Formula  Symmetry  Case  Method  Remark  Result
polar orthorhombic (Pca21) HfO2 with Ca on 6.25% of the cation sites and compensating vacancies on 3.12% of the O sites  -  clamped to the polar phase's (001) plane at 0% biaxial strain, in its own lowest orientation, one quasi-random Hf30Ca2O62 cell  r²SCAN  not checked against measurements  pseudocubic lattice parameter, shortest axis 5.034 Å; intermediate pseudocubic lattice parameter 5.100 Å; pseudocubic long-axis length 5.257 Å
2H-aluminum nitride  -  Sb<sub>N</sub>, charge +1, spin 1/2, about C3v symmetry, nucleus: N with 4 Al at 1.87 to 1.90 Å, 3.07 Å from the atom with the most spin, mean of 3 alike  r²SCAN on HSE06 geometries  -  ¹⁴N NQCC 0.40 MHz; site spin magnetisation (Voronoi-cell integration) 0.080 electrons
C  Fd-3m  Mg on C's site next to a vacancy of C, charge -2, spin 1, about D3d symmetry, nucleus: C with 3 C at 1.50 Å and 1 Mg at 2.07 Å, with the most spin, mean of 6 alike  HSE  -  A(¹³C) principal value (smallest in magnitude) 33.9 MHz; middle principal component of the carbon-13 HFC tensor (ordered by magnitude) 34.1 MHz; largest-magnitude principal value of the ¹³C hyperfine tensor 77.8 MHz; core-polarization contribution to the ¹³C isotropic hyperfine coupling constant -16.4 MHz
aqueous conversion of [Bi(C5H7O2)(OH)(H2O)2]⁺ (roughly square pyramidal, singlet, ligand bound by 2 carbonyl O) to [Bi(C5H7O2)(OH)(H2O)]⁺ (seesaw, singlet, ligand bound by 2 carbonyl O)  -  balanced by liquid water; ligand, in any protonation state: acetylacetonate  ωB97M-V/SMD//B3LYP-D4 with no outer waters  not checked against measurements  Gibbs energy change under standard-state conditions at 25 °C -1.5 kJ/mol
amorphous oxide of In and Zn in the atomic ratio 1:2  -  In atom (bonded to 5 O; 3.51 Å from the defect) at an O vacancy (charge 0; the missing O was bonded to 1 In and 3 Zn; nearest metals Zn at 1.7 Å, Zn at 1.8 Å, In at 2.2 Å, Zn at 2.7 Å and In at 3.0 Å)  HSE06 on r²SCAN geometries  such values missed their lab check, which had only other elements; a learned potential made the glass; it may ionize in a larger cell; includes a lasting rearrangement of the glass  ¹¹⁵In quadrupolar coupling constant C_Q -291 MHz
aqueous [Fe(C<sub>6</sub>H<sub>6</sub>O<sub>7</sub>)(H<sub>2</sub>O)<sub>3</sub>] complex  -  octahedral, quintet, ligand bound by 1 alcohol OH and 2 carboxyl O, protonated at carboxyl O and coordinated alcohol O; ligand, in any protonation state: citrate  ωB97M-V/SMD//B3LYP-D4 with no outer waters  -  smallest Wiberg index between iron and a coordinated carboxyl oxygen 0.17; maximum Fe–O(carboxyl) Wiberg bond index (WBI) 0.24; Wiberg bond order of the Fe–OH bond to the ligand's alcohol group 0.12; Wiberg bond index (WBI) of the Fe–water bond 0.15
Si-site Zn near the a-SiO<sub>2</sub>/a-InGaZnO<sub>4</sub> interface  -  1.0 Å from interface 1 in a-SiO<sub>2</sub>, coordinated by 4 O  TASK  one site in one model; shallow levels aren't counted; includes a wider rearrangement of the stack  stable charge state at the a-InGaZnO<sub>4</sub> VBM 2 e; defect charge state with the Fermi level at the conduction band edge of amorphous InGaZnO<sub>4</sub> -2 e
clean (100) surface of TiN  -  one impact of a neutral 25 eV Cl atom, at normal incidence, aim 0.1 Å from the highest Ti, passing 0.10 Å from Ti at depth 0.2 Å and 0.10 Å from N at depth 2.2 Å, slab at T = 0 K, depths relative to the highest host atom (positive below, negative above)  r²SCAN molecular dynamics  one trajectory, not a mean  kinetic energy (KE) of the bombarding particle after 0.7 fs 27.80 eV; kinetic energy (KE) of the bombarding particle after 5.8 fs 28.39 eV; kinetic energy (KE) of the bombarding particle after 10.9 fs 28.37 eV; kinetic energy (KE) of the bombarding particle after 16.2 fs 19.91 eV; kinetic energy (KE) of the bombarding particle after 20.3 fs 2.55 eV; kinetic energy (KE) of the bombarding particle after 31.9 fs 3.86 eV
copper (Cu)  #225  Mn-S complex formed by replacing two Cu atoms with one Mn and one S, 108-atom host supercell  PBEsol on rescaled r²SCAN geometries  not checked against measurements; only an order of magnitude, with no vibrational entropy  log10 of the equilibrium association constant K = [XY]/([X][Y]) in dilute solution at 100 °C (pair and free-solute concentrations per host atom) 2.7; log10 of the equilibrium association constant K = [XY]/([X][Y]) in dilute solution at 400 °C (pair and free-solute concentrations per host atom) 2.1
amorphous phase of In-Ga-Zn-O with 1:2:1 cation stoichiometry  -  In atom (neighbours O at 2.11, 2.12, 2.14 and 2.18 Å; H at 1.98 Å; nearest metal Ga at 3.18 Å; 1.98 Å from the defect) at an O vacancy holding one H (charge 0; as H on metal; the missing O was bonded to 1 In, 1 Ga and 1 Zn; nearest metals Zn at 1.7 Å, Ga at 2.0 Å, In at 2.6 Å, Ga at 3.1 Å and Ga at 3.3 Å)  HSE06 on r²SCAN geometries  a learned potential made the glass; it may ionize in a larger cell; this form is never the stable one in HSE06  local s spin magnetization inside the PAW sphere 0.038 electrons; α minus β p-electron population in the atom's PAW sphere 0.018 electrons; d contribution to the atomic spin moment inside the PAW sphere 0.006 electrons
amorphous phase of In-Ga-Zn-O with 3:2:1 cation stoichiometry  -  O atom (bonded to 1 In, 1 Ga and 1 Zn at 1.85 to 2.17 Å), quenched sample no. 4, free of defects  r²SCAN  such values missed their lab check; a learned potential made the glass  C_Q(¹⁷O) 5.57 MHz; quadrupole asymmetry parameter η 0.44
H interstitial in 1:2:4 (Ga:Sn:Zn) amorphous Ga-Sn-Zn oxide  -  site mean, E<sub>F</sub> set to the CBM, μ = ½E(H<sub>2</sub>)  HSE  a learned potential made the glass; not checked against measurements  formation energy in charge state +1 -0.78 eV; formation energy in charge state -1 -0.04 eV; formation energy E<sub>f</sub> of the -1 charge state (-1 state restricted to the hydride) 1.01 eV
NbAl3  I4/mmm  D022 structure, in uniaxial strain normal to (100), lateral lattice held  GGA-PBEsol  not checked against measurements; in r2SCAN an instability sets in before the peak  theoretical strength σ<sub>th</sub> without Poisson contraction (uniaxial strain, first Cauchy stress peak) 29.5 GPa; critical engineering strain ε<sub>c</sub> at peak tensile stress 24 %
O dangling bond (backed by one Hf) with added H near the interface of amorphous HfO2 on monolayer WS2  -  2.0 angstroms inside the HfO<sub>2</sub> (amorphous) from interface 1  HISS  one site in one model; shallow levels aren't counted; a lower structure may be missing  most stable charge state from VBM to CBM of ML WS<sub>2</sub> 0.00 e
intermediate in the aqueous cleavage of the Ge-Ge bond of GeH(OH)2-GeH3 (a cluster model of germanium) by water (helped by H3PO4)  -  3 further explicit waters, etchant at 1 mol/L, direct path with no adduct; at this point: with the bond broken and a new group on the center  B3LYP-D4/C-PCM  -  Ge(central)–Ge(leaving) bond length 4.163 Å
the reaction IrCl(CO)3* → Ir(CO)3* + Cl* on Ir(111) precovered with 21.3 B per nm²  -  1.03 nm² cell  harmonic transition-state theory on RPBE//rev-vdW-DF2  the surface itself rearranges; an adsorbed state may be short-lived; the layer rearranges into a higher form than its reference, and a lower one may exist; the search may have missed a lower arrangement of the layer; no saddle, as the path falls straight to the products; may be too fast, as any rise to the separated fragments isn't counted  log10 k<sub>f</sub>(200 °C) in s⁻¹ 13.0; log10 k<sub>f</sub>(300 °C) in s⁻¹ 13.1; log10 k<sub>f</sub>(400 °C) in s⁻¹ 13.1
gaseous PH(CF3)  -  name: hydrido(trifluoromethyl)phosphorus  G0W0@ωB97X-D3(BJ)//ωB97X-D3(BJ)  not checked against measurements  binding energy of occupied level 1 counted down from the HOMO, degenerate levels counted once 10.5 eV; binding energy of occupied level 2 counted down from the HOMO, degenerate levels counted once 11.7 eV; binding energy of occupied level 3 counted down from the HOMO, degenerate levels counted once 12.1 eV; binding energy of occupied level 4 counted down from the HOMO, degenerate levels counted once 13.7 eV; binding energy of occupied level 5 counted down from the HOMO, degenerate levels counted once 15.4 eV; binding energy of occupied level 6 counted down from the HOMO, degenerate levels counted once 16.0 eV
bilayer of GaSe-type In2SSe (S-In-In-Se from the bottom) on InSe in AbbA BaaB stacking  -  stacking listed bottom to top, anions in uppercase, layers strained to a common in-plane lattice constant  HSE06-D3(BJ) on r²SCAN+rVV10 geometries  not checked against measurements  ΔV (top vacuum − bottom vacuum) 128.0 mV
ferroelectric orthorhombic (Pca2_1) ZrO<sub>2</sub> with 1.56% uncompensated oxygen vacancies (per O site)  -  in-plane lattice fixed to that of the (111)-oriented polar phase under +2% biaxial strain, own lowest-energy orientation, Zr<sub>32</sub>O<sub>63</sub> supercell  r²SCAN  not checked against measurements  energy above the polar Pca2_1 film 0.0 meV per formula unit
Al(CH<sub>3</sub>CH(CH<sub>2</sub>)CH<sub>3</sub>)Cl<sub>2</sub>(ads) on NiAl(100) with outermost Al layer  -  -  optB88-vdW//rev-vdW-DF2  the same calculation in rev-vdW-DF2 missed its lab check  binding energy to the surface (negative if bound) -2.82 eV; E<sub>f</sub> (vs. Al(s), CH<sub>4</sub>(g), HCl(g), H<sub>2</sub>(g)) -2.69 eV
gaseous Ti(NHSiH2NHSiH2N(CH3)2)(N(CH3)2)3  -  -  ωB97X-D3(BJ)  -  magnitude of the dipole moment 1.39 D
niobium mononitride (NbN)  #187  vacancy-mediated migration of yttrium, substitutional on the Nb site, paired with V_Nb  optB86b-vdW on r²SCAN geometries  the same calculation in r2SCAN missed its lab check  activation energy of diffusion at a fixed vacancy concentration 2.38 eV
reaction MoCp2* → Mo(Cp)* + (Cp)* on Si-terminated Mo5Si3(110)  -  -  rev-vdW-DF2  this method missed its lab check; the barrier may be far too high, as the path may not begin at the reactant's lowest pose; the saddle is mainly another motion than the bond's breaking  barrier height from the adsorbed reactant to the transition state 1.04 eV
bare Ru(0001)  -  band of the skeletal bend at CH bonded to two C and Ru (mixed with the bend of CH bonded to two C and Ru; skeletal bend at Ru bonded to two C and 9 Ru; the higher in wavenumber of 2 such; one mode per cell) at the reacting site before the step C5H5* + H* → CpH (earlier: CpH dissociates at a bond to H), 1.0 nm² cell  rev-vdW-DF2  such values missed their lab check in r2SCAN+rVV10  harmonic normal-mode frequency 754 cm^-1